Ti(HCl)(NH2)CpCl2 adsorbed on N/Ti-terminated TiN(100) was studied in r2SCAN+rVV10//rev-vdW-DF2 (remark: the same calculation in rev-vdW-DF2 missed its lab check; some starts fell apart, so it may be short-lived), where its ΔE_form, energy zero set by solid Ti and CH₄, HCl, NH₃ and H₂ gases equals -0.79 eV.
O_i in a-In-Ga-Zn-O (In:Ga:Zn = 3:1:2) (site forming a peroxide in charge state 0, one O bonded to Ga (1.89 Å) and In (2.25 Å), the other to two In (2.29 and 2.31 Å), Fermi level at the CBM, relative to ½O₂) was studied in HISS (remark: a learned potential made the glass; not checked against measurements, and a related check on crystals missed; one site in one model), where its defect formation energy E^f[X^q] for q = 0 equals 0.54 eV and its defect formation energy E^f[X^q] for q = -2 equals -1.86 eV.
Within rev-vdW-DF2, RuCl₂(CO) on Cl/Ru(0001) at an Cl precoverage of 5.9 atoms/nm² (simulation cell of 1.02 nm² in the surface plane) (remark: this method missed its lab check on clean surfaces; an adsorbed state may be short-lived) is found to have a ΔE_form, energy zero set by solid Ru and CH₄, H₂O, HCl and H₂ gases of 1.08 eV and an adsorption energy difference from the bare surface (positive if weaker) of 1.66 eV.
Within HSE06 hybrid DFT, oxygen vacancy (V_O) close to the interface between amorphous Al₂O₃ and amorphous InGaZn₄O₇ (5.2 Å deep in a-Al₂O₃ from interface 1, bonded to 3 Al, for E_F at the valence band edge of a-InGaZn₄O₇ and O₂ molecules as the reservoir) (remark: one site in one model; not checked against measurements) is found to have an E^f (q = 0) of 6.45 eV.
Cl on O's site in amorphous In-Zn oxide (In:Zn = 1:3) (at an O site originally bonded to Zn at 2.02 Å, In at 2.11 Å, In at 2.11 Å, In at 2.45 Å, Fermi level at the conduction band minimum, against ½Cl2 and ½O2) was studied in DD-PBE0 (remark: a learned potential made the glass; not checked against measurements; one site in one model), where its defect formation energy E^f[X^q] for q = +1 equals 2.11 eV.
Within optB88-vdW//rev-vdW-DF2, SiN adsorbed on Si-terminated NbSi2(10-12) (remark: the same calculation in rev-vdW-DF2 missed its lab check) is found to have a formation energy taking NH₃(g), SiH₄(g) and H₂(g) as reference states of -1.18 eV.
SiSiSi on the (211) surface of rhodium was studied in RPBE//rev-vdW-DF2 (remark: the same calculation in rev-vdW-DF2 missed its lab check; an adsorbate's atoms are at most weakly bonded to each other), where its E_form using SiH₄ gas and H₂ gas as references equals -5.71 eV.
Cl_O in low-density a-InGaZnO₄ (4.75 g/cm³) (parent site O, CN = 3: Ga 1.80 Å, Zn 1.91 Å, Zn 2.10 Å, Fermi level: CBM, references: ½Cl₂, ½O₂) was studied in r2SCAN meta-GGA (remark: a learned potential made the glass; not checked against measurements; one site in one model), where its defect formation energy E^f[X^q] for q = +1 equals 0.87 eV.
MoCl₂ adsorbed on tetragonal MoSi₂(110) with mixed Mo/Si termination was studied in optB88-vdW//rev-vdW-DF2 (remark: the same calculation in rev-vdW-DF2 missed its lab check), where its ΔE_f (vs. Mo(s), HCl(g), H₂(g)) equals -2.44 eV.
N_O in amorphous Ga-Zn oxide (Ga:Zn = 1:2) (O site originally coordinated by two Ga (1.83, 1.85 Å) and one Zn (1.99 Å), Fermi level at the CBM, referenced to ½N₂ and ½O₂) was studied in r2SCAN meta-GGA (remark: a learned potential made the glass; not checked against measurements, and a related check on crystals missed; one site in one model), where its defect formation energy E^f[X^q] for q = +1 equals 6.07 eV and its defect formation energy E^f[X^q] for q = -1 equals 3.53 eV.
WO adsorbate on the silicon-terminated (112) face of tetragonal-phase WSi₂ was studied in optB88-vdW//rev-vdW-DF2 (remark: the same calculation in rev-vdW-DF2 missed its lab check), where its ΔE_f (vs. W(s), H₂O(g), H₂(g)) equals -0.51 eV.
Within rev-vdW-DF2, Hf(HBr)NBr* on Hf/N-terminated HfN(100) (remark: this method missed its lab check; the program warned about an electronic state) is found to have an E_form using solid Hf and HBr, NH₃ and H₂ gases as references of -3.02 eV.
Within optB88-vdW//rev-vdW-DF2, atomic Si adsorbed on Si-terminated NiSi2(111) (remark: the same calculation in rev-vdW-DF2 missed its lab check) is found to have an E_form using SiH₄ gas and H₂ gas as references of -0.09 eV.
Within r2SCAN meta-GGA, N_O in amorphous Ga-Zn oxide (Ga:Zn = 1:5) (O site initially coordinated by four Zn (1.82, 2.05, 2.12, 2.18 Å), Fermi level at the CBM, chemical potentials from ½N₂ and ½O₂) (remark: a learned potential made the glass; not checked against measurements, and a related check on crystals missed; one site in one model) is found to have a defect formation energy E^f[X^q] for q = -1 of 3.66 eV.
Within RPBE//rev-vdW-DF2, CCHCHCCCH2CC adsorbed on Ir(211) (remark: the same calculation in rev-vdW-DF2 missed its lab check) is found to have an E_form using CH₄ gas and H₂ gas as references of 10.36 eV.
Within DD-PBE0, interstitial F in amorphous In-Ga-Zn oxide (In:Ga:Zn = 1:1:2) (at a site where it rests at charge -1 as a fluoride ion, with F bonded to Ga at 1.95 Å, In at 2.38 Å, In at 2.39 Å, Fermi level at the conduction band minimum, against ½F2) (remark: a learned potential made the glass; not checked against measurements; one site in one model) is found to have a defect formation energy E^f[X^q] for q = -1 of -3.59 eV.
Within HSE06 (relaxed in HSE06), interstitial F in amorphous Ga2O3 (at a site where it rests at charge -1 as a fluoride ion, with F bonded to Ga at 1.95 Å, Ga at 1.98 Å, Fermi level at the conduction band minimum, against ½F2) (remark: a learned potential made the glass; not checked against measurements; one site in one model) is found to have a defect formation energy E^f[X^q] for q = -1 of -3.84 eV.
Within rev-vdW-DF2, Ir(CH3C(O)CHC(CH2)O) adsorbed on Al/Ir-terminated IrAl(110) (remark: this method missed its lab check) is found to have an E_form using solid Ir and CH₄, H₂O and H₂ gases as references of 5.72 eV.
Within r2SCAN meta-GGA, F_O in amorphous In-Ga-Zn-O (In:Ga:Zn = 2:1:3) (at an O site originally bonded to In at 2.05 Å, Zn at 2.16 Å, In at 2.28 Å, In at 2.29 Å, Fermi level at the conduction band minimum, against ½F2 and ½O2) (remark: a learned potential made the glass; not checked against measurements; one site in one model; the ion has left its site, so it's more like an interstitial near a neutral vacancy; in a larger cell the conduction band may take its electrons) is found to have a defect formation energy E^f[X^q] for q = -1 of 1.39 eV.
CH3C adsorbed on Si-terminated Mo3Si(110) was studied in optB88-vdW//rev-vdW-DF2 (remark: the same calculation in rev-vdW-DF2 missed its lab check), where its E_form using CH₄ gas and H₂ gas as references equals 1.81 eV.
Within r2SCAN+rVV10//rev-vdW-DF2, Ti(CH₂)(CH₃) adsorbed on C49 TiSi₂(021) with Si termination (a < c < b setting) (remark: the same calculation in rev-vdW-DF2 missed its lab check) is found to have a ΔE_f (vs. Ti(s), CH₄(g), H₂(g)) of 0.02 eV.
F_i in a-In-Ga-Zn-O (In:Ga:Zn = 5:1:3) (fluoride when the charge is -1, with F bonds of 2.23 Å to In, 2.24 Å to Zn and 2.26 Å to a second In, Fermi level at the CB minimum, μ_F taken from ½F₂) was studied in HSE06 (relaxed in HSE06) (remark: a learned potential made the glass; not checked against measurements; one site in one model), where its defect formation energy E^f[X^q] for q = -1 equals -2.86 eV.
AlH₃F* on Al/Rh-terminated RhAl(110) was studied in optB88-vdW//rev-vdW-DF2 (remark: the same calculation in rev-vdW-DF2 missed its lab check), where its ΔE_f (vs. Al(s), HF(g), H₂(g)) equals -3.80 eV.
Within RPBE//rev-vdW-DF2, the cyclic adsorbate cyclo[CH₂CH₂CH₂CHCHCH] on a Mo(111) slab (remark: the same calculation in rev-vdW-DF2 missed its lab check) is found to have an E_form using CH₄ gas and H₂ gas as references of 6.07 eV.
N_O in amorphous In-Ga-Zn-O (In:Ga:Zn = 4:1:1) (nearest neighbors of the original O atom: Ga (2.00 Å), Zn (2.07 Å), In (2.27 Å), In (2.30 Å), E_F = E_C, vs. ½N₂ and ½O₂) was studied in r2SCAN meta-GGA (remark: a learned potential made the glass; not checked against measurements, and a related check on crystals missed; one site in one model), where its defect formation energy E^f[X^q] for q = +1 equals 4.82 eV and its defect formation energy E^f[X^q] for q = -1 equals 4.70 eV.
SiH2N(C(CH3)(NCH(CH3)2))(CH(CH3)2) adsorbed on Co(0001) was studied in r2SCAN+rVV10//rev-vdW-DF2 (remark: the same calculation in rev-vdW-DF2 missed its lab check), where its E_f (vs. CH₄(g), NH₃(g), SiH₄(g), H₂(g)) equals 4.84 eV.
an O vacancy near the interface of SiO2 on GaN(1-100) (0.7 Å into the amorphous SiO2 from interface 2, at a site bonded to 1 Ga + 1 Si, Fermi level at the VBM of GaN, against O2 molecules) was studied in HISS (remark: one site in one model; not checked against measurements), where its E^f (q = 0) equals 4.56 eV.
Within rev-vdW-DF2, Ni(CH3CH(CH3)NCHCHNC(CH3)CH3)(iPr-dad) adsorbed on Ni/Si-terminated NiSi(111) (iPr-dad: 1,4-diisopropyl-1,4-diazabutadiene) (remark: this method missed its lab check) is found to have an E_form using solid Ni and CH₄, NH₃ and H₂ gases as references of 11.97 eV.
a-In-Zn-O (In:Zn = 1:5) containing an O_i defect (at a site where it rests at charge 0 as a peroxide ion, with O bonded to In at 2.19 Å, Zn at 2.32 Å, and O bonded to Zn at 1.99 Å, Zn at 2.02 Å, In at 2.34 Å, Fermi level at the conduction band minimum, against ½O2) was studied in HSE06 hybrid DFT (remark: a learned potential made the glass; not checked against measurements, and a related check on crystals missed; a single hole may be bound too weakly; one site in one model), where its defect formation energy E^f[X^q] for q = -1 equals -0.20 eV.
a single O₂ molecule in an interstitial position in amorphous 2:1 In-Zn oxide (at a site beside a void where it rests at charge 0 as a triplet O2 molecule, with O bonded to Zn at 2.20 Å, and O bonded to Zn at 2.22 Å, Fermi level at the conduction band minimum, against O2 gas) was studied in HISS (remark: a learned potential made the glass; not checked against measurements, and a related check on crystals missed; without dispersion; one site in one model; includes a lasting rearrangement of the glass), where its defect formation energy E^f[X^q] for q = -1 equals 0.06 eV.
Ti(CH3CH(CH3)O)(CH3C(CH3)O) adsorbed on Al-terminated Al3Ti(110) was studied in r2SCAN+rVV10//rev-vdW-DF2 (remark: the same calculation in rev-vdW-DF2 missed its lab check; may include the slab's own magnetism; the program warned about an electronic state), where its E_form using solid Ti and CH₄, H₂O and H₂ gases as references equals 1.61 eV.
Within optB88-vdW//rev-vdW-DF2, SiHI* on Co/Si-terminated CoSi(100) (remark: the same calculation in rev-vdW-DF2 missed its lab check; a bond is so stretched that an adsorbate may be little more than its pieces) is found to have a formation energy taking SiH₄(g), HI(g) and H₂(g) as reference states of -2.08 eV.